With r²SCAN+rVV10, we obtain for WF6 adsorbed on fluorinated MgO(111) with 13.1 bridging F per nm² (1.09 intact molecules per nm²) a q_ads (Bader, net) of -0.01 e and an adsorbate-induced shift of the vacuum level of -0.02 eV.
With HSE06 on r²SCAN geometries, we obtain for an O atom (bonded to 2 Ga; 3.56 Å from the defect) at an O vacancy (charge 0; the missing O was bonded to 2 In and 1 Ga; nearest metals Ga at 1.5 Å, In at 1.8 Å, In at 2.3 Å, Ga at 3.4 Å and Ga at 3.4 Å) in a-InGaO (In:Ga = 1:2) (remark: such values missed their lab check; a learned potential made the glass; the sign means little, as η is near 1) a ¹⁷O quadrupole coupling constant (C_Q) of -5.32 MHz.